DFT results

Formula & Space group & Case & Functional & Electronic density of states near the Fermi level (within about 0.4 eV) [states/eV per atom] \\
\hline
tetragonal Sc3HfCu2 & P4/mmm, tetragonal & neutral copper-site vacancy, 24-atom supercell & r2SCAN meta-GGA & 0.989 \\
Ca2PtAu & Fm-3m & neutral Pt vacancy, 32-atom cell & DFT (PBEsol) & 0.473 \\